First-principles data

Crystal	Symmetry	System	Theory	Remark	Result	expt.
BeAg2TiS4	I-42m	-	GGA-PBEsol	-	lowest optical phonon at the zone centre (negative if imaginary) 46.67 cm⁻¹	-
CoSiSO2	Pmc21	at 4 GPa	HSE06 hybrid DFT	-	net moment 0.20 μB/atom	-
LuCuAl	P63/mmc	-	PET-OMAD-S (machine-learned potential)	-	energy of formation -0.36 eV/atom	-
wurtzite AlP	-	+2% biaxial strain in the (0001) plane	PBEsol on HSE06 bands + spin-orbit coupling	-	electron mobility at 300 K (mean over directions) 298.0 cm²/(V s); electron mobility at 300 K (in the strained plane, on average) 384.7 cm²/(V s); electron mobility at 300 K (normal to the strained plane) 124.5 cm²/(V s); hole mobility at 300 K (mean over directions) 180.6 cm²/(V s); hole mobility at 300 K (in the strained plane, on average) 94.20 cm²/(V s); hole mobility at 300 K (normal to the strained plane) 353.3 cm²/(V s)	unstrained AlP (phase not stated): electron mobility 80 cm²/(V s) (300 K, Hall mobility, relatively pure samples)
AlIn3N3Sb	Pmm2	-	DFT-LDA	-	volume 17.5 Å³/atom	-
BiSrAsO6	P312	+2.4% biaxial strain in the (0001) plane	r2SCAN meta-GGA	-	lowest optical phonon at the zone centre (negative if imaginary) 113.3 cm⁻¹	-
AlZrSe	P4/nmm	-	SevenNet-0 (machine-learned potential)	-	volume 19.9 Å³/atom	-
CaBa2B2Se5S	P1	-	HSE06 hybrid DFT	-	volume 27.2 Å³/atom	-
RhIrMo2	P4/mmm	-	HSE06 hybrid DFT	-	density of states within about 0.2 eV of the Fermi level 0.394 states/eV per atom; mean Fermi velocity 8.827 10⁵ m/s; shear modulus (Hill average) 192.0 GPa; Young's modulus (Hill average) 482.3 GPa; elastic constant C11 486.3 GPa; elastic constant C12 287.7 GPa	-
ScGaN2	C2/m	on the lattice of ScInN2	HSE06 hybrid DFT	-	computed smallest direct gap 2.012 eV	-
PtIrNiNb	Pmmm	-	r²SCAN+rVV10	-	density of states within about 0.2 eV of the Fermi level 0.355 states/eV per atom; mean Fermi velocity 3.692 10⁵ m/s	-
Sn2Te5	C2/m	-	GW (G₀W₀@r²SCAN)	-	computed smallest direct gap 0.952 eV	-
LiNbO3-type SnZnO3	-	+1.5% uniaxial strain along [1-100]	GGA-PBEsol	-	volume 11.3 Å³/atom	-
Mg5SSeTe3	R3m	+1.6% uniaxial strain along [0001]	evGW0@r²SCAN	-	computed band gap 3.13 eV	-
Co2BaGe2	I4/mmm	-	r2SCAN meta-GGA	-	lowest optical phonon at the zone centre (negative if imaginary) 101.7 cm⁻¹	-
Ca2P	Pnnm	-	GAM	-	density of states within about 0.2 eV of the Fermi level 0.861 states/eV per atom	-
KN3	R-3m	+6.75% shear strain between [1-100] and [11-20]	DD-RSH-CAM	-	computed smallest direct gap 8.292 eV	-
AgPdO2	Pmna	-	HSE06 hybrid DFT	-	volume 13.4 Å³/atom	-
WS2	P63mc	-	DFT-LDA	-	density of states within about 0.2 eV of the Fermi level 0.394 states/eV per atom	-
SrCuSi	P-6m2	on the lattice of SrGaSi	GGA-PBEsol	-	computed band gap 0.00 eV	-
RbSrCO3F	P-6m2	-	DFT-LDA	-	lowest optical phonon at the zone centre (negative if imaginary) 91.43 cm⁻¹; mean electronic relative permittivity 2.515; long-wavelength refractive index (mean over directions) 1.586; birefringence (extraordinary less ordinary index) -0.116	-
CuPt2Ag	Pmmm	-	SevenNet-0 (machine-learned potential)	-	bulk modulus 172 GPa	-
CuSO4	I-4	on the lattice of AgSO4	HSE06 hybrid DFT	doubtful: the cells may be in different spin or electronic states, so their differences needn't come from the stated change	computed band gap 3.62 eV	-
CsHgInF6	P312	-	r2SCAN meta-GGA	-	energy of formation -2.47 eV/atom	-